Calculated properties

Task: estimate the DFT-r2SCAN result for Y4PtGe8 [Pmm2].
Answer: mean Bader charge (Y) 1.68 e, mean Bader charge (Pt) -1.41 e and mean Bader charge (Ge) -0.66 e